{"formula": "MgReSbBi", "sg": "I4/mmm, no. 139", "xc": "AM05", "DOS within ~0.2 eV of E_F [states/eV per atom]": 0.775}
{"formula": "CrB4", "sg": "Pnnm", "xc": "GGA-PBE", "DOS within ~0.2 eV of E_F [states/eV per atom]": 0.088}
{"formula": "NiFe", "sg": "R-3m", "case": "+0.5% uniaxial strain along [0001]", "xc": "GGA-PBEsol", "DOS within ~0.2 eV of E_F [states/eV per atom]": 0.891, "mean Fermi speed [10⁵ m/s]": 3.555, "electron spin polarization in an energy window around E_F [%]": -47.64, "maximum atom-resolved spin moment [Bohr magnetons]": 2.435, "total energy per atom referenced to zero strain [meV per atom]": 0.243, "uniaxial stress (tension positive) [GPa]": 1.855, "observed": "unstrained Fe0.5Ni0.5 (alloy, Fm-3m): ordered moment 2.54 μB (single crystal, for Fe, 300 K, disordered, neutron scattering)"}
{"formula": "Si4C3", "sg": "R-3m, no. 166", "xc": "GGA-PBEsol", "DOS within ~0.2 eV of E_F [states/eV per atom]": 0.207}
{"formula": "Li2LaCd", "sg": "Fm-3m, no. 225", "xc": "WC", "DOS within ~0.2 eV of E_F [states/eV per atom]": 1.160, "mean Fermi speed [10⁵ m/s]": 2.618}
{"formula": "TiMo3N4", "sg": "P2/m", "case": "-1.6% biaxial strain in the (100) plane", "xc": "r²SCAN", "DOS within ~0.2 eV of E_F [states/eV per atom]": 0.425, "total energy per atom referenced to zero strain [meV per atom]": 11.98, "average in-plane stress (tensile positive) [GPa]": -12.13}
{"formula": "MoCrNi2", "sg": "P4/mmm", "case": "+2.4% biaxial strain in the (001) plane", "xc": "GGA-PBE", "remark": "doubtful", "DOS within ~0.2 eV of E_F [states/eV per atom]": 1.228, "mean Fermi speed [10⁵ m/s]": 2.947, "total energy per atom referenced to zero strain [meV per atom]": 13.97, "average in-plane stress (tensile positive) [GPa]": 7.356}
{"formula": "Cu2SnF6", "sg": "P-31m, no. 162", "xc": "GGA-PBE", "remark": "doubtful", "DOS within ~0.2 eV of E_F [states/eV per atom]": 0.385, "electron spin polarization in an energy window around E_F [%]": -67.45}
{"formula": "HgInO2", "sg": "P4mm, no. 99", "xc": "PBE+D3", "DOS within ~0.2 eV of E_F [states/eV per atom]": 0.351}
{"formula": "ordered W0.5Mo0.5PBr", "sg": "P-6m2, no. 187", "case": "0.5 GPa", "xc": "rev-vdW-DF2", "DOS within ~0.2 eV of E_F [states/eV per atom]": 0.973}
{"formula": "CdFePBr", "case": "2D sheet", "xc": "LDA", "remark": "not the ground state", "DOS within ~0.2 eV of E_F [states/eV per atom]": 0.516, "electron spin polarization in an energy window around E_F [%]": -63.14, "maximum atom-resolved spin moment [Bohr magnetons]": 2.859}
{"formula": "LaIr3Si2", "sg": "P6/mmm, no. 191", "xc": "WC", "DOS within ~0.2 eV of E_F [states/eV per atom]": 0.250}
{"formula": "Ni3CoAl6", "sg": "P3m1", "xc": "AM05", "DOS within ~0.2 eV of E_F [states/eV per atom]": 0.380}
{"formula": "Co2PtPdSi2", "sg": "P-4m2", "case": "+1.5% uniaxial strain along [001]", "xc": "GGA-PBE", "DOS within ~0.2 eV of E_F [states/eV per atom]": 0.527, "total energy per atom referenced to zero strain [meV per atom]": 2.395, "uniaxial stress (tension positive) [GPa]": 3.709}
{"formula": "Pb2ZnSe3", "sg": "P-3m1, no. 164", "xc": "LDA", "remark": "doubtful", "DOS within ~0.2 eV of E_F [states/eV per atom]": 0.032}
{"formula": "HfPtS2Te2", "sg": "Pm, no. 6", "case": "+1% isotropic strain within the (001) plane", "xc": "rev-vdW-DF2", "remark": "doubtful", "DOS within ~0.2 eV of E_F [states/eV per atom]": 0.154}
{"formula": "rocksalt gallium arsenide", "xc": "PW91", "DOS within ~0.2 eV of E_F [states/eV per atom]": 0.584, "mean Fermi speed [10⁵ m/s]": 9.058}
{"formula": "LiZrAu2", "sg": "Fm-3m, no. 225", "case": "2 GPa", "xc": "LAK", "DOS within ~0.2 eV of E_F [states/eV per atom]": 0.681, "mean Fermi speed [10⁵ m/s]": 5.096}
{"formula": "Si3GeSn2", "sg": "Imm2, no. 44", "case": "biaxially strained by +2% in the (001) plane, cell otherwise fixed", "xc": "LDA", "remark": "doubtful", "DOS within ~0.2 eV of E_F [states/eV per atom]": 0.042}
{"formula": "omega-tantalum", "xc": "PW91", "DOS within ~0.2 eV of E_F [states/eV per atom]": 1.042, "mean Fermi speed [10⁵ m/s]": 4.693, "C11 [GPa]": 299.2, "C12 [GPa]": 178.4, "C13 [GPa]": 89.09, "C33 [GPa]": 451.7}
{"formula": "Pt3PdGe2Si2", "sg": "Pm, no. 6", "case": "+1% isotropic strain within the (001) plane", "xc": "GGA-PBEsol", "DOS within ~0.2 eV of E_F [states/eV per atom]": 0.243, "total energy per atom referenced to zero strain [meV per atom]": 1.912, "average in-plane stress (tensile positive) [GPa]": 2.251}
{"formula": "AuAg3", "sg": "Cmmm", "case": "+3.6% shear strain between [010] and [100]", "xc": "r²SCAN", "DOS within ~0.2 eV of E_F [states/eV per atom]": 0.262}
{"formula": "ordered Ga0.5In0.5As0.5Sb0.5", "sg": "C2/m, no. 12", "case": "4 GPa", "xc": "GGA-PBE", "DOS within ~0.2 eV of E_F [states/eV per atom]": 0.363}
{"formula": "Ca7La", "sg": "P-6m2, no. 187", "xc": "LDA+SOC", "DOS within ~0.2 eV of E_F [states/eV per atom]": 1.608}
{"formula": "Ca2MnNbO6", "sg": "P4/mmm", "xc": "LDA", "DOS within ~0.2 eV of E_F [states/eV per atom]": 0.175, "electron spin polarization in an energy window around E_F [%]": -27.19, "maximum atom-resolved spin moment [Bohr magnetons]": 2.940}
{"formula": "marcasite-type nickel diantimonide", "xc": "SCAN", "DOS within ~0.2 eV of E_F [states/eV per atom]": 0.407}
{"formula": "La2TiVS6", "sg": "Fm-3m, no. 225", "xc": "GGA-PBE", "DOS within ~0.2 eV of E_F [states/eV per atom]": 0.427, "electron spin polarization in an energy window around E_F [%]": 24.83, "maximum atom-resolved spin moment [Bohr magnetons]": 1.694}
{"formula": "Sn2PbSi5", "sg": "Pm, no. 6", "case": "+2.4% isotropic strain within the (001) plane", "xc": "GGA-PBE", "DOS within ~0.2 eV of E_F [states/eV per atom]": 0.043, "total energy per atom referenced to zero strain [meV per atom]": 11.65, "average in-plane stress (tensile positive) [GPa]": 2.832}
{"formula": "LiNiO2 (lithium nickel oxide)", "sg": "P4/mmm, no. 123", "case": "+1.5% isotropic strain within the (110) plane", "xc": "GGA-PBEsol", "DOS within ~0.2 eV of E_F [states/eV per atom]": 0.698, "mean Fermi speed [10⁵ m/s]": 3.514, "maximum atom-resolved spin moment [Bohr magnetons]": 0.000, "total energy per atom referenced to zero strain [meV per atom]": 3.834, "average in-plane stress (tensile positive) [GPa]": 5.562}
{"formula": "TiTaO4", "sg": "Cmmm, no. 65", "case": "-0.5% isotropic strain within the (100) plane", "xc": "LDA", "DOS within ~0.2 eV of E_F [states/eV per atom]": 0.602, "maximum atom-resolved spin moment [Bohr magnetons]": 0.000}
{"formula": "YLuPBi", "sg": "R3m, no. 160", "xc": "WC", "DOS within ~0.2 eV of E_F [states/eV per atom]": 0.278, "mean Fermi speed [10⁵ m/s]": 5.766}
{"formula": "HfZrNbTe6", "sg": "P3m1", "xc": "r²SCAN+rVV10", "DOS within ~0.2 eV of E_F [states/eV per atom]": 0.447}